At the ωB97X-D3(BJ) level, the reactant complex of the gas-phase reaction MoF6 + Si(NH2)4 → Mo(NHSi(NH2)3)F5 + HF (singlet; second reactant: a molecular model of an amino group; surface modeled: silicon nitride) shows an entropy at 298 K and 1 bar relative to the separated reactants of -157.7 J/(mol K) and a total Hirshfeld charge on the first reactant's atoms of -0.25 e.

According to ωB97X-D3(BJ), the reactant complex of the gas-phase abstraction ZrCl4 + CH3 → ZrCl3 + CH3Cl (doublet) has an entropy at 298 K and 1 bar relative to the separated reactants of -118.8 J/(mol K), a Zr-C distance (additional bond between the two reactants) of 2.92 Å, a Zr-C Mayer bond order (additional bond between the two reactants) of 0.27, a total Hirshfeld charge on the first reactant's atoms of -0.12 e and a net spin population on the first reactant's atoms of 0.17.

At the ωB97X-D3(BJ) level, the reactant complex of the gas-phase reaction MoO2Br2 + Si(OOH)(OSiH3)3 → MoO2(OOSi(OSiH3)3)Br + HBr (singlet; second reactant: a molecular model of a hydroperoxide; surface modeled: silica) shows an entropy at 298 K and 1 bar relative to the separated reactants of -201.9 J/(mol K), a Mo-O distance (additional bond between the two reactants) of 2.53 Å, a Mo-O Mayer bond order (additional bond between the two reactants) of 0.15 and a total Hirshfeld charge on the first reactant's atoms of 0.03 e.

At the ωB97X-D3(BJ) level, the pre-reaction complex of the gas-phase ligand exchange AlH(CH3)2 + Al(C2H5)3 → Al(C2H5)(CH3)2 + AlH(C2H5)2 (multiplicity: singlet) shows an entropy at 298 K and 1 bar relative to the separated reactants of -205.5 J/(mol K), a Al-Al distance (additional bond between the two reactants) of 2.54 Å, a Al-Al Mayer bond order (additional bond between the two reactants) of 0.21, a C-Al distance (additional bond between the two reactants) of 2.13 Å, a C-Al Mayer bond order (additional bond between the two reactants) of 0.62 and a total Hirshfeld charge on the first reactant's atoms of -0.02 e.

At the ωB97X-D3(BJ) level, the reactant complex of the gas-phase ligand exchange SiH2Cl2 + AlCl3 → SiHCl3 + AlHCl2 (singlet) shows an entropy at 298 K and 1 bar relative to the separated reactants of -147.3 J/(mol K), a Cl-Al distance (additional bond between the two reactants) of 2.42 Å, a Cl-Al Mayer bond order (additional bond between the two reactants) of 0.47 and a total Hirshfeld charge on the first reactant's atoms of 0.24 e.

At the ωB97X-D3(BJ) level, the prereaction complex for MoOCl4(g) + HOSiH2OSiH2OH(g) → MoO(OSiH2OSiH2OH)Cl3(g) + HCl(g) (singlet; second reactant: a molecular model of a pair of neighbouring silanols; surface modeled: silica) shows an entropy at 298 K and 1 bar relative to the separated reactants of -177.2 J/(mol K) and a total Hirshfeld charge on the first reactant's atoms of -0.01 e.

According to ωB97X-D3(BJ), the product complex of the gas-phase protolysis CoCp2 + HCOOH → Co(HCOO)Cp + CpH (in the doublet electronic state) has an entropy at 298 K and 1 bar relative to the separated reactants of -161.8 J/(mol K), a total Hirshfeld charge on the first reactant's atoms of 0.33 e and a net spin population on the first reactant's atoms of 0.98.

At the ωB97X-D3(BJ) level, the reactant complex of the gas-phase abstraction Rh(Me-amd)(CO)2 + H → Rh(CH3NC(CH2)NCH3)(CO)2 + H2 (doublet; Me-amd: N,N'-dimethylacetamidinate) shows an entropy at 298 K and 1 bar relative to the separated reactants of -105.6 J/(mol K), a Rh-H distance (additional bond between the two reactants) of 1.63 Å, a Rh-H Mayer bond order (additional bond between the two reactants) of 0.86, a total Hirshfeld charge on the first reactant's atoms of 0.12 e and a net spin population on the first reactant's atoms of 0.81.

According to ωB97X-D3(BJ), the product complex of the gas-phase ligand exchange PtF6 + BH3 → PtHF5 + BH2F (triplet) has an entropy at 298 K and 1 bar relative to the separated reactants of -110.6 J/(mol K), a F-B distance (additional bond between the two reactants) of 1.60 Å, a F-B Mayer bond order (additional bond between the two reactants) of 0.52, a total Hirshfeld charge on the first reactant's atoms of -0.05 e and a net spin population on the first reactant's atoms of 1.92.

According to ωB97X-D3(BJ), an intermediate of the gas-phase protolysis Ti(N(CH3)2)3Cp + HCl → Ti(N(CH3)2)2CpCl + HN(CH3)2 (singlet, whose only reacting bonds are the old Ti-N and the new H-N, off the path) has an entropy at 298 K and 1 bar relative to the separated reactants of -159.1 J/(mol K) and a total Hirshfeld charge on the first reactant's atoms of 0.48 e.

According to ωB97X-D3(BJ), the product complex of the gas-phase abstraction VOCl3 + SiH3 → VOCl2 + SiH3Cl (doublet) has an entropy at 298 K and 1 bar relative to the separated reactants of -130.1 J/(mol K), a total Hirshfeld charge on the first reactant's atoms of -0.24 e and a net spin population on the first reactant's atoms of 0.99.

At the ωB97X-D3(BJ) level, the reactant complex of the gas-phase protolysis AlF3 + CH3OH → Al(CH3O)F2 + HF (singlet) shows an entropy at 298 K and 1 bar relative to the separated reactants of -139.9 J/(mol K) and a total Hirshfeld charge on the first reactant's atoms of -0.36 e.